Simulation summary

At the PBEsol level, CoIrAl2 [Fm-3m] (using the LiIrAl2 cell parameters) shows a density of states within about 0.2 eV of the Fermi level of 0.451 states/eV per atom, a mean Fermi velocity of 3.266 10⁵ m/s and a largest spin moment on one atom of 0.010 μB. According to vdW-DF2, AgAu2 [Cmcm] (-1% biaxial strain in the (001) plane) has a density of states within about 0.2 eV of the Fermi level of 0.274 states/eV per atom. At the PBEsol level, Ba2RuSnO6 [P4/mmm] (using the Sr2RuSnO6 cell parameters) shows a density of states within about 0.2 eV of the Fermi level of 0.437 states/eV per atom, a spin polarisation near the Fermi level of 6.04 % and a largest spin moment on one atom of 0.223 μB. At the PBE+D3(BJ) level, In4P3Cl3 [P-1] (under biaxial strain of +2% in the (001) plane) shows a density of states within about 0.2 eV of the Fermi level of 0.384 states/eV per atom, an energy relative to the unstrained cell of 3.695 meV/atom and a mean in-plane stress, positive in tension of 1.241 GPa. According to PBEsol, RuCr2MoN4 [Pmm2] (using the NbCr2MoN4 cell parameters) has a density of states within about 0.2 eV of the Fermi level of 0.632 states/eV per atom. According to PBE+D3(BJ), 1T-platinum diselenide [P-3m1] (-4.5% biaxial strain parallel to (0001), zero out-of-plane strain) has a density of states within about 0.2 eV of the Fermi level of 0.273 states/eV per atom, an energy relative to the unstrained cell of 69.86 meV/atom and a mean in-plane stress, positive in tension of -13.67 GPa. According to AM05, TaW2 [I4/mmm] has a density of states within about 0.2 eV of the Fermi level of 0.414 states/eV per atom and a mean Fermi velocity of 7.548 10⁵ m/s. At the PBEsol level, NaFeNb2O6 [P4/mmm] (at 2.5 gigapascals) shows a density of states within about 0.2 eV of the Fermi level of 0.673 states/eV per atom, a spin polarisation near the Fermi level of -76.68 % and a largest spin moment on one atom of 3.419 μB. According to PBEsol+SOC, Mo [Im-3m] has a density of states within about 0.2 eV of the Fermi level of 0.624 states/eV per atom and a mean Fermi velocity of 7.689 10⁵ m/s. At the PBEsol level, Zr2InC MAX phase [P63/mmc] shows a density of states within about 0.2 eV of the Fermi level of 0.281 states/eV per atom. At the PBEsol level, a freestanding sheet of Ta4TiS10 shows a density of states within about 0.2 eV of the Fermi level of 0.642 states/eV per atom. At the SCAN level, Mn2Co3Ni3 [P4mm] shows a density of states within about 0.2 eV of the Fermi level of 0.611 states/eV per atom, a spin polarisation near the Fermi level of -45.99 % and a largest spin moment on one atom of 3.604 μB.